Calculations on the isolated neutral F–Os diatomic system (positive sign corresponds to δ+ on Os, lowest electronic state obtained) with scalar-relativistic r²SCAN yield an electric dipole moment at an internuclear distance of 1.1 Å of -2.95 D, an electric dipole moment at an internuclear distance of 1.2 Å of -2.13 D, an electric dipole moment at an internuclear distance of 1.3 Å of -1.31 D, an electric dipole moment at an internuclear distance of 1.4 Å of -0.57 D, an electric dipole moment at an internuclear distance of 1.5 Å of 0.20 D and an electric dipole moment at an internuclear distance of 1.6 Å of 0.91 D.
Calculations on gaseous AlEt2 (name: diethylaluminium) with ωB97M-V without VV10//ωB97X-D3(BJ) yield a dipole moment μ of 0.39 D.
With scalar-relativistic r²SCAN, we obtain for the isolated neutral As–Sb diatomic system (positive sign corresponds to δ+ on Sb, lowest electronic state obtained) an electric dipole moment at an internuclear distance of 2.2 Å of 0.91 D.
Calculations on gaseous BiF4 (name: bismuth tetrafluoride) with ωB97M-V without VV10//ωB97X-D3(BJ) yield a dipole moment μ of 0.15 D.
Calculations on gaseous AlF3 with PBE0-D3(BJ) yield a molecular dipole moment of 0.00 D, an ε_HOMO of -11.77 eV, a theoretical E_gap (HOMO-LUMO) of 10.07 eV, a zero-point vibrational energy (ZPVE) of 20.3 kJ/mol, a standard molar entropy at 298 K of 278 J/(mol K) and a harmonic frequency of the mode with the highest IR intensity of 957 cm-1.
With PBE0-D3(BJ), we obtain for gaseous SiH2Me2 a molecular dipole moment of 0.80 D, an ε_HOMO of -8.82 eV, a theoretical E_gap (HOMO-LUMO) of 8.66 eV, a zero-point vibrational energy (ZPVE) of 236.2 kJ/mol, a standard molar entropy at 298 K of 297 J/(mol K) and a harmonic frequency of the mode with the highest IR intensity of 2192 cm-1.
Calculations on the isolated neutral Li–Sc diatomic system (positive sign corresponds to δ+ on Sc, lowest electronic state obtained) with scalar-relativistic r²SCAN yield an electric dipole moment at an internuclear distance of 0.7 Å of 3.49 D, an electric dipole moment at an internuclear distance of 0.8 Å of 3.57 D, an electric dipole moment at an internuclear distance of 0.9 Å of 3.40 D, an electric dipole moment at an internuclear distance of 1 Å of 3.04 D, an electric dipole moment at an internuclear distance of 1.1 Å of 2.58 D and an electric dipole moment at an internuclear distance of 1.2 Å of 2.00 D.
Calculations on gaseous Ti(SiMe3)(OMe)3 with PBE0-D3(BJ) yield a molecular dipole moment of 1.67 D, an ε_HOMO of -5.89 eV, a theoretical E_gap (HOMO-LUMO) of 5.23 eV, a zero-point vibrational energy (ZPVE) of 619.2 kJ/mol, a standard molar entropy at 298 K of 617 J/(mol K) and a harmonic frequency of the mode with the highest IR intensity of 1215 cm-1.
With ωB97M-V without VV10//ωB97X-D3(BJ), we obtain for gaseous In(iPr)2 (name: diisopropylindium) a dipole moment μ of 0.11 D.
Calculations on gaseous WSF (name: fluorosulfidotungsten) with ωB97M-V without VV10//ωB97X-D3(BJ) yield a dipole moment μ of 1.52 D.
Calculations on gaseous Ru(CO)4(NH3) (name: amminetetracarbonylruthenium) with ωB97M-V without VV10//ωB97X-D3(BJ) yield a dipole moment μ of 5.22 D.
With PBE0-D3(BJ), we obtain for gaseous Sc(NH2)3 a molecular dipole moment of 0.00 D, an ε_HOMO of -6.69 eV, a theoretical E_gap (HOMO-LUMO) of 5.59 eV, a zero-point vibrational energy (ZPVE) of 190.9 kJ/mol, a standard molar entropy at 298 K of 343 J/(mol K) and a harmonic frequency of the mode with the highest IR intensity of 667 cm-1.
Calculations on gaseous Al(NH3)Cl3 (from the crystal with space group Pbca, 8 formula units per primitive cell) with rev-vdW-DF2 yield a μ of 6.17 D, a lowest harmonic vibrational frequency of 59 cm-1, an average length of the Al–Cl bonds of 2.121 Å and an average length of the Al–N bonds of 2.005 Å.
With rev-vdW-DF2, we obtain for gaseous Ca(diglyme)(C2H12B2N)2 (C2H12B2N has SMILES [BH3-][N+]([BH3-])(C)C) (from the crystal with space group Pnma, 4 formula units per primitive cell) a μ of 6.19 D, an average length of the Ca–O bonds of 2.497 Å and an average length of the Ca–B bonds of 2.821 Å.
Calculations on gaseous [Mg(tBu)2]2 with PBE0-D3(BJ) yield a molecular dipole moment of 4.45 D, an ε_HOMO of -5.52 eV, a theoretical E_gap (HOMO-LUMO) of 4.95 eV, a zero-point vibrational energy (ZPVE) of 1258.6 kJ/mol, a standard molar entropy at 298 K of 728 J/(mol K) and a harmonic frequency of the mode with the highest IR intensity of 2947 cm-1.
Calculations on gaseous [La(SH)3]2 with PBE0-D3(BJ) yield a molecular dipole moment of 0.80 D, an ε_HOMO of -7.24 eV, a theoretical E_gap (HOMO-LUMO) of 4.84 eV, a zero-point vibrational energy (ZPVE) of 140.5 kJ/mol, a standard molar entropy at 298 K of 597 J/(mol K) and a harmonic frequency of the mode with the highest IR intensity of 282 cm-1.
Calculations on gaseous MeNH2 (name: methylamine) with ωB97M-V without VV10//ωB97X-D3(BJ) yield a dipole moment μ of 1.33 D and a mean static electronic polarizability ⟨α⟩ of 3.82 Å³.
Calculations on gaseous AlH2Br (name: bromodihydridoaluminium) with ωB97M-V without VV10//ωB97X-D3(BJ) yield a dipole moment μ of 1.21 D.
With PBE0-D3(BJ), we obtain for gaseous SbCl2(NCO) a molecular dipole moment of 3.15 D, an ε_HOMO of -8.82 eV, a theoretical E_gap (HOMO-LUMO) of 6.74 eV, a zero-point vibrational energy (ZPVE) of 40.8 kJ/mol, a standard molar entropy at 298 K of 384 J/(mol K) and a harmonic frequency of the mode with the highest IR intensity of 2330 cm-1.
With PBE0-D3(BJ), we obtain for gaseous RhCp(CO)(CNMe) (CNMe: methyl isocyanide) a molecular dipole moment of 4.02 D, an ε_HOMO of -5.25 eV, a theoretical E_gap (HOMO-LUMO) of 4.85 eV, a zero-point vibrational energy (ZPVE) of 368.1 kJ/mol, a standard molar entropy at 298 K of 470 J/(mol K) and a harmonic frequency of the mode with the highest IR intensity of 2272 cm-1.
With PBE0-D3(BJ), we obtain for gaseous La(acac)3 (acac: acetylacetonato) a molecular dipole moment of 0.02 D, an ε_HOMO of -6.42 eV, a theoretical E_gap (HOMO-LUMO) of 5.25 eV, a zero-point vibrational energy (ZPVE) of 881.1 kJ/mol, a standard molar entropy at 298 K of 762 J/(mol K) and a harmonic frequency of the mode with the highest IR intensity of 1648 cm-1.
With PBE0-D3(BJ), we obtain for gaseous TiCp(NEt2)3 a molecular dipole moment of 0.52 D, an ε_HOMO of -5.50 eV, a theoretical E_gap (HOMO-LUMO) of 4.76 eV, a zero-point vibrational energy (ZPVE) of 1320.9 kJ/mol, a standard molar entropy at 298 K of 711 J/(mol K) and a harmonic frequency of the mode with the highest IR intensity of 1041 cm-1.
With ωB97M-V without VV10//ωB97X-D3(BJ), we obtain for gaseous FeF3 (name: iron trifluoride) a dipole moment μ of 0.01 D.
Calculations on gaseous B3N3H3Br3 (SMILES BrB1NB(Br)NB(Br)N1) (from the crystal with space group Pnma, 4 formula units per primitive cell) with rev-vdW-DF2 yield a μ of 0.01 D, a lowest harmonic vibrational frequency of 73 cm-1, an average length of the B–Br bonds of 1.941 Å and an average length of the B–N bonds of 1.427 Å.
Calculations on the isolated neutral Co–Br diatomic system (positive sign corresponds to δ+ on Br, lowest electronic state obtained) with scalar-relativistic r²SCAN yield an electric dipole moment at an internuclear distance of 1.2 Å of -0.90 D, an electric dipole moment at an internuclear distance of 1.3 Å of -1.27 D, an electric dipole moment at an internuclear distance of 1.4 Å of -1.55 D, an electric dipole moment at an internuclear distance of 1.5 Å of -1.82 D, an electric dipole moment at an internuclear distance of 1.6 Å of -2.39 D and an electric dipole moment at an internuclear distance of 1.8 Å of -2.98 D.
With PBE0-D3(BJ), we obtain for gaseous AlBr3(OH2) a molecular dipole moment of 4.78 D, an ε_HOMO of -8.07 eV, a theoretical E_gap (HOMO-LUMO) of 6.67 eV, a zero-point vibrational energy (ZPVE) of 76.5 kJ/mol, a standard molar entropy at 298 K of 406 J/(mol K) and a harmonic frequency of the mode with the highest IR intensity of 548 cm-1.
With PBE0-D3(BJ), we obtain for gaseous WOF4(AsH3) a molecular dipole moment of 3.41 D, an ε_HOMO of -8.97 eV, a theoretical E_gap (HOMO-LUMO) of 5.57 eV, a zero-point vibrational energy (ZPVE) of 96.5 kJ/mol, a standard molar entropy at 298 K of 446 J/(mol K) and a harmonic frequency of the mode with the highest IR intensity of 680 cm-1.
With scalar-relativistic r²SCAN, we obtain for the isolated neutral Fe–Ba diatomic system (positive sign corresponds to δ+ on Ba, lowest electronic state obtained) an electric dipole moment at an internuclear distance of 0.3 Å of 2.62 D, an electric dipole moment at an internuclear distance of 0.35 Å of 0.99 D, an electric dipole moment at an internuclear distance of 0.4 Å of -0.18 D, an electric dipole moment at an internuclear distance of 0.45 Å of 0.06 D, an electric dipole moment at an internuclear distance of 0.5 Å of -0.48 D and an electric dipole moment at an internuclear distance of 0.6 Å of 0.40 D.
With ωB97X-D3(BJ), we obtain for gaseous RhH(SiH2Cl)Cl(CO)3 a μ of 4.24 D.
With PBE0-D3(BJ), we obtain for gaseous Be(OMe)2 a molecular dipole moment of 0.55 D, an ε_HOMO of -7.72 eV, a theoretical E_gap (HOMO-LUMO) of 7.44 eV, a zero-point vibrational energy (ZPVE) of 224.1 kJ/mol, a standard molar entropy at 298 K of 372 J/(mol K) and a harmonic frequency of the mode with the highest IR intensity of 1631 cm-1.
With PBE0-D3(BJ), we obtain for gaseous RuO4 a molecular dipole moment of 0.00 D, an ε_HOMO of -10.47 eV, a theoretical ΔE_HOMO-LUMO of 5.45 eV, a zero-point vibrational energy (ZPVE) of 35.1 kJ/mol and a standard molar entropy at 298 K of 285 J/(mol K).
With PBE0-D3(BJ), we obtain for gaseous Mg(NH2)2 a molecular dipole moment of 0.01 D, an ε_HOMO of -6.28 eV, a theoretical E_gap (HOMO-LUMO) of 5.32 eV, a zero-point vibrational energy (ZPVE) of 125.9 kJ/mol, a standard molar entropy at 298 K of 295 J/(mol K) and a harmonic frequency of the mode with the highest IR intensity of 287 cm-1.